{"formula": "CoMnS3", "sg": "P21/m", "xc": "PBEsol", "formation enthalpy [eV/atom]": -0.59}